* SiOCH model surface of methylated a-SiO2 (2.8 Si-CH3/nm², 1.4 OH/nm²), (3-aminopropyl)triethoxysilane adsorbed, 1.45 nm² cell: optB88-vdW//r2SCAN+rVV10 (remark: not checked against measurements; one patch of a glass that a learned potential made; the slab may have a lower form) molecular ΔE_ads (negative for binding) -1.66 eV
* amorphous Si3N4 with 4.3×10¹⁴ cm⁻² NH2 and 4.3×10¹⁴ cm⁻² NH, tetrakis(dimethylamido)hafnium adsorbed on a full inhibitor layer of butyltrihydroxysilane (bound by Si(nBu)(OH)3 + NH2* → SiC4H11O3* + NH3; 3.4 per nm²), 1.16 nm² cell: rev-vdW-DF2//r2SCAN+rVV10 (remark: not checked against measurements; one patch of a glass that a learned potential made; the slab has a lower form) molecular ΔE_ads (negative for binding) -0.67 eV
* bare (110) face of tungsten, tricarbonyl(cycloheptatriene)molybdenum adsorbed on a full inhibitor layer of acetic acid (bound by AcOH → C2H3O2* + ½ H2; 7.4 per nm²), 1.48 nm² cell: r2SCAN+rVV10 (remark: not checked against measurements) molecular ΔE_ads (negative for binding) -0.67 eV
* bare (0001) face of ruthenium, RuO4 adsorbed on a full inhibitor layer of aniline (bound by aniline → C6H6N* + ½ H2; 1.9 per nm²), 1.57 nm² cell: rev-vdW-DF2//r2SCAN+rVV10 (remark: not checked against measurements) molecular ΔE_ads (negative for binding) -4.12 eV